According to MS1, Cd1 Zr3 [I4/mmm, no. 139] has a calculated band-gap energy of 0.00 eV.

Experimentally, TiAl (phase not stated) has a band gap of 0 eV (metallic, no gap). According to r²SCAN+SOC, gamma TiAl has a calculated band-gap energy of 0.00 eV.

According to DFT-PBEsol, Cr4Fe2AlGa [Pmmn] (2 + 2 superlattice) has a calculated band-gap energy of 0.00 eV.

At the BLYP level, Co2 Mn2 Ti1 Zr1 [P-4m2, no. 115] (superlattice with a 2 + 2 repeat) shows a calculated band-gap energy of 0.00 eV.

According to DFT (LDA), C2 Hf1 N2 Ta1 Ti2 [C2/m, no. 12] (superlattice with a 2 + 2 repeat) has a calculated band-gap energy of 0.00 eV.

According to DFT (LDA), As1 Cs1 Pb1 [R3m, no. 160] has a calculated band-gap energy of 0.52 eV.

According to DFT-HSE06, As1 Sb1 Si1 Zn1 [Pc, no. 7] (superlattice with a 2 + 2 repeat) has a calculated band-gap energy of 1.34 eV.

According to rSCAN, Br2 Cs1 F4 Hf1 Rb1 [Cm, no. 8] (superlattice with a 1 + 1 repeat) has a calculated band-gap energy of 5.52 eV.